Simulation summary

Q: What does SevenNet-l3i5 (machine-learned potential) give for Co$_{2}$Pt$_{3}$Cu in #123?
A: The volume is 13.6 Å³ per atom.